Computed values

fcc Rh Σ3(112)[1-10] symmetrical tilt grain boundary with Co solute, most stable interstitial site, one solute atom per 0.71 nm²
functional: r2SCAN
remark: this method missed its lab check
E_seg vs. substitutional solute in bulk Rh (E_seg < 0: segregation favored): 1.38 eV